| Compound | Symmetry | System | Method | Remark | Substitutional energy [eV] |
|---|---|---|---|---|---|
| B1 InN | - | W incorporated on the In sublattice, 1 out of 16 | PBEsol | - | 1.38 |
| Hf4CN3 | Pm-3m | Ti substituting for Hf (next to 6 N), 1 in 16 | r2SCAN | - | 0.27 |
| hexagonal molybdenum tungsten sulfide (MoWS<sub>4</sub>) | P-6m2 | Sb incorporated on the Mo sublattice, 1 out of 4 | LDA | - | 5.77 |
| tetragonal hafnium titanium oxide (HfTiO<sub>4</sub>) | I-4m2 | N incorporated on the O sublattice (next to 2 Hf and 1 Ti), 1 out of 20 | SevenNet-0 (machine-learned potential) | - | 4.70 |
| hexagonal tungsten molybdenum sulfide (W<sub>3</sub>MoS<sub>8</sub>) | P-6m2 | Sb incorporated on the S sublattice (site 2 of 4), 1 out of 24 | r2SCAN | doubtful: it includes the strain energy of another functional's geometry | 2.93 |
| Zr2TiN3 | I4/mmm | Bi substituting for Zr, 1 in 10 | PBE | - | 7.46 |
| hexagonal tungsten nitride (WN) | P6<sub>3</sub>/mmc | Nb incorporated on the W sublattice (site 2 of 2), 1 out of 16 | PBEsol | doubtful: it includes the strain energy of another functional's geometry | -2.10 |
| Mo2SSe2Te | P3m1 | As substituting for Se (site 1 of 2), 1 in 8 | r2SCAN+D3(BJ) | - | 1.44 |
| trigonal hafnium zirconium titanium nitride (HfZrTiN<sub>3</sub>) | P3m1 | Bi incorporated on the Ti sublattice, 1 out of 4 | PET-OMat-S (machine-learned potential) | - | 7.55 |
| trigonal titanium tin selenide (TiSnSe<sub>4</sub>) | P3m1 | Al incorporated on the Sn sublattice, 1 out of 4 | rVV10 | - | -0.93 |
| tetragonal copper indium gallium sulfide (Cu<sub>2</sub>InGaS<sub>4</sub>) | I-4 | Pb incorporated on the Cu sublattice (site 1 of 2), 1 out of 8 | PBE | - | 1.79 |
| rhombohedral MgZnGe<sub>2</sub>O<sub>6</sub> | R3 | H incorporated on the O sublattice (3-fold site), 1 out of 24 | r2SCAN | - | 6.09 |
| tetragonal potassium copper sulfide (KCu<sub>4</sub>S<sub>3</sub>) | P4/mmm | Br incorporated on the S sublattice (8-fold site), 1 out of 12 | SevenNet-l3i5 (machine-learned potential) | - | -0.27 |
| monoclinic SiSn | Cm | In incorporated on the Si sublattice (site 5 of 5), 1 out of 15 | PBE | doubtful | 0.28 |
| monoclinic aluminum tantalum niobium oxide (Al<sub>2</sub>TaNbO<sub>8</sub>) | Cm | Cd incorporated on the Al sublattice (site 1 of 2), 1 out of 6 | AM05 | doubtful: it includes the strain energy of another functional's geometry | 7.56 |
| rhombohedral cobalt palladium silicide (Co<sub>3</sub>PdSi<sub>4</sub>) | R3 | Al incorporated on the Co sublattice, 1 out of 12 | PBE | doubtful: it includes the strain energy of another functional's geometry | 2.06 |
| Sb<sub>4</sub>S<sub>3</sub>Te<sub>3</sub> | - | Cl incorporated on the S sublattice (5-fold site) in a sheet, 1 out of 6 | PBE | - | -0.28 |
| rhombohedral titanium carbide (Ti<sub>8</sub>C<sub>5</sub>) | R-3m | Hf incorporated on the Ti sublattice (3-fold site), 1 out of 16 | PET-MAD-S 1.6 (machine-learned potential) | - | 0.28 |
| trigonal Pt<sub>3</sub>Se<sub>4</sub>Te<sub>2</sub> | P3m1 | As incorporated on the Te sublattice (site 1 of 2), 1 out of 8 | PBE | doubtful: it includes the strain energy of another functional's geometry | 0.19 |
| monoclinic Sn<sub>2</sub>CGe | Cm | Al incorporated on the Sn sublattice (next to 1 C), 1 out of 18 | RPBE | doubtful: it includes the strain energy of another functional's geometry | -0.82 |
| monoclinic tungsten niobium silicide (WNbSi<sub>4</sub>) | C2/m | Ta incorporated on the Nb sublattice, 1 out of 6 | r2SCAN | doubtful: it includes the strain energy of another functional's geometry | 0.15 |
| monoclinic Sn<sub>4</sub>S<sub>5</sub>Se<sub>3</sub> | Pm | I incorporated on the Se sublattice (site 3 of 3), 1 out of 6 | SCAN | doubtful: it includes the strain energy of another functional's geometry | 0.27 |
| orthorhombic Sn<sub>2</sub>S<sub>3</sub>Se | Ima2 | As incorporated on the Se sublattice, 1 out of 4 | PET-OMat-S (machine-learned potential) | - | 1.42 |
| cubic BaSnO<sub>3</sub> | - | Cl incorporated on the O sublattice, 1 out of 24 | PBE+D3 | doubtful: it includes the strain energy of another functional's geometry | 2.98 |